First-principles data

Q: What does r²SCAN+SOC give for the neutral Ba vacancy (V_Ba) in tetragonal Ba2Au4GaGe3 (P-4m2) (30-atom cell, chemical potentials of the pure elements) (remark: doubtful: it includes the strain energy of another functional's geometry)?
A: The formation energy is 3.9 eV.

Q: What does PET-OMAD-S (machine-learned potential) give for neutral Al on the Ag site (Al_Ag) in rhombohedral La3Ag2Al7 (R-3m) (48-atom cell, chemical potentials of the pure elements)?
A: The formation energy is 0.5 eV.

Task: estimate the r2SCAN meta-GGA result for a neutral Zr vacancy (site 1 of 5) in HfZr12Al3 (P4/mmm) (32-atom cell, from the pure elements).
Answer: formation energy 2.6 eV

Q: What does DFT (PBEsol) give for the neutral Nb vacancy (V_Nb) in a sheet of Nb3Br8 (33-atom supercell, Br-rich conditions)?
A: The formation energy is -2.3 eV.

Q: What does AM05 give for the neutral Hf vacancy (V_Hf) in tetragonal HfTi2C3 (I4/mmm) (30-atom cell, chemical potentials of the pure elements) (remark: doubtful: it includes the strain energy of another functional's geometry)?
A: The formation energy is 9.6 eV.

Q: What does HSE06 hybrid DFT give for the neutral As vacancy (V_As) (site 6 of 8) in monoclinic InGa3Al4As8 (Pm) (64-atom cell, chemical potentials of the pure elements) (remark: doubtful: it includes the strain energy of another functional's geometry)?
A: The formation energy is 4.6 eV.

Q: What does HSE06 hybrid DFT give for a neutral In-on-Zr antisite (site 1 of 2) in Zr3In (I4/mmm) (36-atom cell, Zr-rich) (remark: doubtful: it includes the strain energy of another functional's geometry)?
A: The formation energy is 1.0 eV.

Q: What does DFT (PBEsol) give for the neutral Sr vacancy (V_Sr) in rhombohedral SrHfP2 (R3m) (28-atom cell, chemical potentials of the pure elements)?
A: The formation energy is 3.5 eV.

Task: estimate the r2SCAN meta-GGA result for a neutral Ge vacancy (site 4 of 7) in Ge11Si (R3) (48-atom cell, Si-rich).
Answer: formation energy 2.8 eV

Q: What does r2SCAN meta-GGA give for the neutral Sn vacancy (V_Sn) (site 2 of 3) in tetragonal Sr2Ir3AgSn4 (P-4m2) (30-atom cell, chemical potentials of the pure elements)?
A: The formation energy is 2.7 eV.

Task: estimate the SCAN+rVV10 result for a neutral Bi interstitial in Cs2NaBiCl6 (Fm-3m) (30-atom cell, from the pure elements) (remark: doubtful: it includes the strain energy of another functional's geometry).
Answer: formation energy 4.0 eV

Task: estimate the DFT (PBEsol) result for a neutral Cu-on-Ge antisite (4-fold site) in Ca2Pt4CuGe3 (P-4m2) (30-atom cell, from the pure elements).
Answer: formation energy 1.0 eV

Q: What does r2SCAN meta-GGA give for the neutral Os vacancy (V_Os) in cubic Ba2OsH6 (Fm-3m) (36-atom cell, chemical potentials of the pure elements)?
A: The formation energy is 5.8 eV.

Task: estimate the r2SCAN meta-GGA result for the neutral K vacancy (V_K) (6-fold site) in orthorhombic K3Cu2O4 (Cmcm) (36-atom cell, chemical potentials of the pure elements).
Answer: formation energy 2.2 eV

Q: What does r2SCAN meta-GGA give for the neutral Cu interstitial (Cu_i) in triclinic Bi2Se3 (P-1) (30-atom supercell, Bi-rich conditions)?
A: The formation energy is 1.0 eV.

Q: What does vdW-DF-C09 give for the neutral Zn vacancy (V_Zn) in monoclinic K2ZnTe2 (C2/c) (30-atom cell, chemical potentials of the pure elements) (remark: doubtful: it includes the strain energy of another functional's geometry)?
A: The formation energy is 2.4 eV.